First-principles data

[r2SCAN molecular dynamics] Si2N2O, O recoil, sinoite structure, axes c < b < a, PKA bonded to 2 Si, 200-atom supercell, 0 K, recoil about 3° off the line of one of its bonds, towards that neighbour, 3° from the nearest bond direction, 84° from the c axis, impact parameter 0.1 Å to the Si atom 1.6 Å ahead, single trajectory at 51.4 eV PKA energy: number of N lattice sites left unoccupied = 0.00, number of O lattice sites left unoccupied = 1, number of Si lattice sites left unoccupied = 1, number of surviving interstitials, off-site atoms and antisites = 7, number of same-species replacements = 0.00, final PKA distance d_final from its starting site = 3.6 Å